{"formula": "Mg3NiO4 (310) surface", "sg": "Pm-3m", "case": "Mg2O2 termination above MgNiO2, from the bulk band edges", "xc": "HSE06", "conduction band minimum below the vacuum level [eV]": 0.73}
{"formula": "BaSr2GaO4F", "sg": "I4/mcm", "xc": "r2SCAN", "formation energy from the elements [eV/atom]": -3.05}
{"formula": "K4(H2P2O7)2·H2O", "sg": "C2/c", "case": "fluorine-on-oxygen substitution, crystallographic site 4e, x/a = 0, y/b = 0.5, z/c = 0.25", "xc": "DD-RSH-CAM", "(+/-) transition level above the valence band [eV]": 6.93, "(+/-) transition level below the conduction band [eV]": 3.52}
{"formula": "Nb0.75V0.25As2", "sg": "C2/m", "case": "random alloy", "xc": "r2SCAN", "formation energy from the elements [eV/atom]": -0.55}